Computed values

r2SCAN+rVV10 predicts that a 4-atom Rh cluster on monolayer MoSe2 (lowest flat-lying form) (remark: the flat form isn't level) has a d_min(Rh-Rh) in the cluster of 2.44 Å, a d_min to surface Se of 2.27 Å, an overall charge state of the cluster from Bader charge analysis of 0.17 e, a Hirshfeld-partitioned net spin moment on the supported cluster of 3.6 Bohr magnetons and an energy to detach the cluster from the support with its shape held frozen (positive if bound) of 5.44 eV.
r2SCAN+rVV10 gives Rh3 cluster adsorbed on clean TaC(100) (lowest flat-lying form) a d_min(Rh-Rh) in the cluster of 2.66 Å, a d_min to surface C of 1.89 Å, an overall charge state of the cluster from Bader charge analysis of -1.13 e, a Hirshfeld-partitioned net spin moment on the supported cluster of 0.0 Bohr magnetons and an energy to detach the cluster from the support with its shape held frozen (positive if bound) of 12.14 eV.